Computed values

At the MACE-MPA-0 (machine-learned potential) level, nickeline (NiAs) shows a lowest zone-center optical phonon frequency (negative if imaginary) of 96.69 1/cm. According to DFT-PBEsol, hexagonal TiSiC₂ in P6₃mc has a ΔH_f of -0.09 eV atom⁻¹. At the PET-OMat-S (machine-learned potential) level, RhAl3 in Pm-3m shows a lowest zone-center optical phonon frequency (negative if imaginary) of 124.1 1/cm. Experiment gives unstrained Se (trigonal, P3121) a highest zone-centre phonon of 237 cm⁻¹ (A1 Raman). According to revPBE+D3(BJ), trigonal Se in P3₁21 (+1.2% isotropic strain within the (0001) plane) (remark: without LO-TO splitting) has a maximum zone-center phonon frequency (no LO-TO splitting) of 206 1/cm. At the PBE+U level, rhombohedral CaNiCr₃O₈ in R3̄m shows a lattice parameter a of 5.876 Å and a unit-cell edge length c of 16.91 Å. According to DFT-PBEsol, rhombohedral ErTlSe₂ in R3̄m has a net magnetization of 0.70 Bohr magnetons per atom. At the DFT-r2SCAN level, Sr2SnTiO6 in I4/m shows a ΔH_f of -2.97 eV atom⁻¹. At the DFT-r2SCAN level, rhombohedral ScZnInO₄ in R3m (+2.25% isotropic strain within the (112̄0) plane) shows an average volume per atom of 13.0 Å³ per atom.